crystal & system & theory & remark & result \\
\hline
Zn_n (n = 2) on bare rutile-phase TiO$_2$(110) & lowest heaped or upright form & r2SCAN+rVV10 & depends on the slab's thickness & d$_{min}$(Zn-Zn) in the cluster 2.43 Å; shortest interatomic distance to O in the surface 2.01 Å; net Bader charge of the cluster 0.89 e; net Hirshfeld spin moment of the cluster 0.7 μ_B; binding energy of the cluster to the surface, relative to the free cluster in the same frozen geometry (positive if bound) 1.27 eV \\
cluster of 4 Zn atoms on a single layer of 1T-SnS$_2$ & lowest heaped or upright form & r2SCAN+rVV10 & - & d$_{min}$(Zn-Zn) in the cluster 2.38 Å; shortest interatomic distance to S in the surface 2.41 Å; net Bader charge of the cluster 1.32 e; net Hirshfeld spin moment of the cluster 0.0 μ_B; binding energy of the cluster to the surface, relative to the free cluster in the same frozen geometry (positive if bound) 3.47 eV \\
a 2-atom Zn cluster on Co(0001) & lowest heaped or upright form & RPBE & - & d$_{min}$(Zn-Zn) in the cluster 2.64 Å; shortest interatomic distance to Co in the surface 2.51 Å; net Bader charge of the cluster 0.24 e; net Hirshfeld spin moment of the cluster 0.0 μ_B; binding energy of the cluster to the surface, relative to the free cluster in the same frozen geometry (positive if bound) 1.37 eV \\